Simulation summary

Crystal & Case & Functional & Remark & Result \\
\hline
CoSi$_{2}$(111) (Si-terminated)/β-Si$_{3}$N$_{4}$(0001) CSL interface with W in place of Co & area per solute 0.49 nm², supercell with 4:1 surface cells, rotation angle 0°, in-plane strains in Si$_{3}$N$_{4}$ of -1.2% and -1.2% & DFT-r2SCAN & not checked against measurements; an idealized interface, with no sites tried inside the Si3N4; depends on the coverage, as the cell is narrow & segregation energy from its most stable form, off the lattice sites beside an empty Co site, in bulk CoSi2 (negative if bound) (most stable site) -1.18 eV \\
bare Ir(111) surface & band of the Hf-N stretch of N bonded to two C, Hf and Ir (mixed with the skeletal bend at N bonded to two C, Hf and Ir; one mode per cell) at the reacting site after the step Hf(NMe2)4 → Hf(NMe2)3* + NMe2*, computational cell 1.0 nm² in area & r2SCAN+rVV10 & the product may have lower forms & bond length averaged over the stretching bonds 2.128 Å; Cartesian spring constant between the bonded atoms along the internuclear axis 12.0 eV/Å²; relative contribution of the named vibration to the band 31 % \\
In-Ga-Zn oxide (amorphous, 1:1:2 metal atomic ratio) & In atom (bonded to 5 O and 1 H; to 6 O without the defect; 1.91 Å from the defect) at an O vacancy holding one H (charge -1; as H on metal; the missing O was bonded to 2 In and 2 Zn; nearest metals Zn at 1.9 Å, In at 2.1 Å, Zn at 2.7 Å, In at 3.0 Å and Ga at 3.2 Å) & DFT-r2SCAN & such values missed their lab check, which had only other elements; a learned potential made the glass; metals trap two of the electrons, and in HSE06 such forms are almost never as stable as charge +1 & C_Q(¹¹⁵In) -175 MHz; asymmetry parameter of the nuclear quadrupole interaction 0.41 \\
Si-I & complex of substitutional Sn and substitutional Se (SnSi–SeSi), global-minimum configuration found for each charge state & DD-r2SCAN & - & E(2+/+) - E$_{VBM}$ 0.50 eV; pressure coefficient of the energy separation from the VBM up to the (+2/+1) level -3 meV/GPa; pressure derivative of the (+2/+1) level depth below the conduction-band minimum -14 meV/GPa \\
In-Ga-Zn oxide (amorphous, 1:4:1 metal atomic ratio) & Zn atom (neighbours O at 1.90, 1.95, 1.97 and 2.16 Å; nearest metal Ga at 2.71 Å; 4.21 Å from the defect) at an O vacancy holding one H (charge 0; as H on metal; the missing O was bonded to 3 Ga and 1 Zn; nearest metals Ga at 1.7 Å, Ga at 1.9 Å, Ga at 2.5 Å, Zn at 2.7 Å and Ga at 3.6 Å) & HSE06 on r2SCAN geometries & a learned potential made the glass; it may ionize in a larger cell; this form is never the stable one in HSE06 & site-projected s spin magnetisation (PAW sphere) 0.003 electrons; spin-up minus spin-down p occupancy of the atom's PAW sphere 0.007 electrons; d component of the site-projected spin magnetisation (PAW sphere) 0.010 electrons \\
bare CoSi2(111), ending in a Si-Co-Si trilayer & ordered monolayer of the thiol C8H18S (R-SH → RS* + ½ H2, R = octyl) & BEEF-vdW on rev-vdW-DF2 geometries & not checked against measurements; a small difference, which magnifies errors & incremental reaction energy per added molecule (3.28 → 4.10 nm⁻², negative if exothermic) -1.1 eV; incremental reaction energy per added molecule (4.10 → 5.47 nm⁻², negative if exothermic) 2.3 eV \\
hydroxylated monoclinic HfO$_{2}$(001), with 7.6 bridging OH per nm² & reaction O-H* + O-SiH3* → (O)2SiH2* + H2 (later ligand exchange; following O-H* + SiH3(NiPr2) → O-SiH3* + HNiPr2; the grafted Si is bonded to one O of the surface), simulation box cross-sectional area: 1.06 nm2 & r2SCAN+rVV10 & - & zero-point vibrational energy correction to the activation barrier -0.09 eV \\
reaction TiCpCl3* + H* → TiCpCl2* + HCl* on Al-terminated γ-TiAl(110) precovered with 6.6 H per nm² & slab area 1.37 × 10⁻¹⁴ cm² per cell & optB88-vdW//rev-vdW-DF2 & the same calculation in rev-vdW-DF2 missed its lab check on clean surfaces' barriers; the layer rearranges into a lower form than its reference; the layer has a lower arrangement that the search missed; the path's real top is probably higher; only an estimate, as no saddle converged & activation energy E$_{a}$ (reference: reactants adsorbed separately) 1.59 eV \\